PBEsol predicts that ordered Li4Si0.5Ge0.5O4 (Amm2) has a mixing energy relative to Li4GeO4 and Li4SiO4 in the Cmcm structure of 1.459 meV per atom.